According to RPBE//r2SCAN+rVV10, the reaction O(surface) + 2 HCl(g) → 2 Cl(surface) + H2O(g) on initially bare monoclinic HfO2(-111), after replacing 6.9 O per nm² by 2 Cl each (1.31 nm² cell) (remark: not checked against measurements; a rebuilt layer, which a real surface needn't reach) has a mean reaction energy (from zero up to this coverage) of -0.27 eV and a mean reaction energy (from 5.3 per nm² up to this coverage) of 0.25 eV.

According to CCSD(T)//PBE0-D3(BJ), the gas-phase reaction InMe2(dmp) + HF → InMe2F + NMe2Pr (dmp: 3-dimethylaminopropyl) (remark: not checked against measurements) has a reaction enthalpy at 298 K of -34.4 kJ/mol.

According to r2SCAN with semicore states, an O atom (bonded to 2 Ga and 1 Zn at 1.87 to 1.99 Å) in amorphous InGaZnO4 of low density (5.53 g/cm³) (defect-free, quenched sample 4) (remark: such values missed their lab check; a learned potential made the glass) has a quadrupole coupling C_Q of ¹⁷O of 3.73 MHz.

At the rev-vdW-DF2//r2SCAN+rVV10 level, tricarbonyl(trimethylenemethane)ruthenium adsorbed on a full inhibitor layer of hexafluoroacetylacetone (enol) (bound by Hhfac + NH2* → C5HO2F6* + NH3; 1.7 per nm²) on non-crystalline Si3N4 with 4.3 surface NH2 and 4.3 surface NH per square nanometer (lateral cell area: 1.16 nm²) (remark: not checked against measurements; one patch of a glass that a learned potential made; the slab has a lower form) shows a molecular adsorption energy (negative if bound) of -0.44 eV.

According to DFT-LDA, wurtzite AlN with Mg on 8.33% of the cation sites and Si on 8.33% of the cation sites ((0001) film at +1% biaxial strain, one quasi-random Al40Mg4Si4N48 cell, single domain) (remark: not checked against measurements) has a piezoelectric constant e33 of 1.85 C/m², a piezoelectric constant e31 of -0.60 C/m², a piezoelectric constant e15 of -0.30 C/m² and a piezoelectric constant e31,f of a clamped film of -1.24 C/m².

At the B3LYP-D4/C-PCM level, cleavage of the Si–O bond of Si(CH3)(OH)2–OSiH3, a molecular model of a low-κ organosilicate dielectric, by a pair of HF molecules in water (3 more waters included explicitly, 1 mol dm⁻³ etchant with its components already associated, proceeds associatively) (remark: this method missed its lab check) shows a Gibbs energy rise at 25 °C (between the two points that set ωB97M-V's barrier) of 71.3 kJ/mol.

According to harmonic transition-state theory on rev-vdW-DF2, the reaction Cu(acac)2* → Cu(acac)* + acac* on Al-terminated θ-CuAl2(001) precovered with 5.5 CH3 per nm² (1.83 nm² cell, acac: acetylacetonate) (remark: this method missed its lab check on clean surfaces' barriers; the saddle has no imaginary mode on a rigid slab; the surface itself rearranges; the layer rearranges into a higher form than its reference, and a lower one may exist; may be too fast, as any rise to the separated fragments isn't counted) has a log10 of the reaction probability per collision from the gas (300 °C, if the layer doesn't block it) of 0.0.

According to r2SCAN+rVV10, one yttrium atom on an unsupported 1T-phase HfSe2 monolayer with one selenium vacancy on the upper side (initial adsorption site, atom arriving from below) has a Bader charge of Y of 1.66 e, a shortest Y-Se distance of 2.62 Å and a shortest Y-Hf distance of 3.46 Å.